r2SCAN-D4/SMD//B3LYP-D4 run on Si–O bond cleavage in Si(OH)F₂-OSi(OH)₃ (SiO₂ cluster model) by HO₂⁻ in aqueous solution with the anion's O–O bond left intact, 3 additional explicit H₂O, etchant at 1 mol L⁻¹, associative reaction path (remark: this method missed its lab check) finished: ΔGRC relative to isolated reactants (T = 25 °C) = -52.5 kJ/mol, activation free energy ΔG‡ from the isolated reactants to TS1 at 25 °C (H transfer with formation of the Si-O bond) = -21.6 kJ/mol, free energy of intermediate 1 (adduct) at 25 °C with respect to the separated reactants = -48.2 kJ/mol, G(TS2) − ΣG(isolated reactants) for the Si–O bond-forming step at 25 °C = -5.4 kJ/mol, relative Gibbs energy of the adduct INT2 (25 °C, separated reactants as zero) = -15.0 kJ/mol, Gibbs free energy change at 25 °C from the separated reactants to the third transition state (3 H transfers) = 2.5 kJ/mol
r2SCAN+rVV10 run on LiF(100) facet, ligand transfer F* + Htfac → tfac* + HF (tfac = trifluoroacetylacetonate), which hands tfac to a top Li atom (originally bonded to 5 F), A = 1.18 nm² per surface cell (remark: the saddle may be that of another motion) finished: net Bader charge on the reacting Li atom at the saddle point = 0.92 e, net Bader charge on the reacting F atom at the saddle point = -0.80 e, net Bader charge on the reacting H atom at the saddle point = 0.75 e
PBE0-D3(BJ)//ωB97X-D3(BJ) run on gas-phase ligand-exchange reaction ZrH₂F₂ + SiH₄ → ZrH₃F + SiH₃F (remark: not checked against measurements) finished: heat of reaction ΔH at 298 K = 121.7 kJ/mol
GGA-PBEsol run on bare Mo(110) surface, band of the rock of CH3 bonded to Ga and Mo (the lower in wavenumber of 2 such; one mode per cell) at the reacting site after the step GaMe3 → GaMe2* + Me*, A_cell = 1.1 nm² (remark: such values missed their lab check in r2SCAN+rVV10; the product may have lower forms) finished: wave number (harmonic) = 579 cm-1